First-principles data

Calculations on Y6IrSi2 [P-62m, #189] with r²SCAN yield an absorptive part of the interband relative permittivity at 3 eV of 13 and an absorptive part of the interband relative permittivity at 5 eV of 7.3.
With r2SCAN+U, we obtain for FeVF6 [R-3] a hole effective mass in the ab plane of 8.4 m_e and a hole mass parallel to the c-axis of 6.6 m_e.
With r²SCAN, we obtain for YAu2Al3 [C2/m, #12] a 4d-projected local density of states at the Fermi level per eV per yttrium atom of 0.65, a 5d-projected local density of states at the Fermi level per eV per gold atom of 0.067 and a 3p-projected local density of states at the Fermi level per eV per aluminum atom of 0.24.
With r²SCAN, we obtain for Ti3PdAl2C [Fd-3m, #227] a mean Bader basin volume V_Bader of Ti of 10.7 Å3, a mean Bader basin volume V_Bader of Pd of 29.0 Å3, a mean Bader basin volume V_Bader of Al of 11.4 Å3 and a mean Bader basin volume V_Bader of C of 14.3 Å3.
With r2SCAN+rVV10, we obtain for Cs4Y3NpS8 [R-3m, #166] an electron effective mass of 0.54 m_e.
Calculations on YRhIr2Ga4 [R-3m, #166] with r²SCAN yield a modulus of rigidity (G) of 63.0 GPa, a Young's modulus E of 165 GPa, a Poisson's coefficient ν of 0.31, a calculated density of 10.9 g/cm3, a bulk modulus (K) of 134 GPa and an elastic anisotropy (universal index) of 1.3.
Calculations on Tl2OsCl2F4 [C2/m] with r²SCAN yield a NN Os–F separation of 1.91 angstrom, a NN Os–Cl separation of 2.35 angstrom and a NN Tl–F separation of 2.75 angstrom.
Calculations on LaCuSi [P63/mmc] with r²SCAN yield a modulus of rigidity (G) of 48.0 GPa, a Young's modulus E of 122 GPa, a Poisson's coefficient ν of 0.27, a calculated density of 5.93 g/cm3, a bulk modulus (K) of 86.0 GPa and an elastic anisotropy (universal index) of 0.32.
With r2SCAN+SOC, we obtain for Ca5As2OS [Cmc2_1, #36] a valence-band spin splitting of 1 meV, a valence-band spin-splitting strength α_v of 0.08 eV Å and a spin-splitting energy ΔE (CB) of 0.00 meV.
With r²SCAN, we obtain for Zr3Sb [I-4, #82] an elastic constant C16 of 0.9 GPa.
Calculations on Ni4AgZn5 [P4/mmm, #123] with r²SCAN yield a width of the hyperbolic frequency range of 0.00 eV and a mean imaginary part of the interband dielectric function from 800 to 2500 nm of 23.
With r²SCAN, we obtain for ScRh5 [Cmmm, #65] a mean Bader basin volume V_Bader of Sc of 9.2 Å3 and a mean Bader basin volume V_Bader of Rh of 15.5 Å3.